{"formula": "amorphous SiO2 surface with an OH density of 4.1 nm⁻²", "case": "reaction [CH3O3S]* + Mo(CO)6 → [CH3O3S]Mo(CO)5* + CO at a full inhibitor layer of methanesulfonic acid (bound by MeSO3H + OH* → CH3SO3* + H2O; 3.4 per nm²), at a gas pressure of 10 Pa, in a 1.45 nm² simulation cell", "xc": "transition-state theory on optB88-vdW//r²SCAN+rVV10", "remark": "not checked against measurements; one patch of a glass that a learned potential made; the slab has a lower form; with estimated vibrations", "log10 of the net rate per site in s⁻¹, ignoring competing reactions (150 °C)": -9.0, "log10 of the net rate per site in s⁻¹, ignoring competing reactions (250 °C)": -7.2, "log10 of the net rate per site in s⁻¹, ignoring competing reactions (350 °C)": -6.0}
{"formula": "rutile-type TiO2 with 1 La and 1 V substituted on the Ti sublattice per 8-formula-unit cell", "case": "lowest-energy configuration found, relaxed to zero stress, space group P1, ideal rutile axes with a ≤ b, single domain at 0 K and constant strain", "xc": "r²SCAN+rVV10 with PBEsol's Born charges and ε∞", "remark": "this method missed its lab check; the rutile cell is partly reconstructed; the cell is polar, so this may be a frozen ferroelectric's response; undoped rutile TiO2 comes out much too soft", "lowest principal static permittivity": 17.9, "middle principal static permittivity": 36.2, "highest principal static permittivity": 49.9}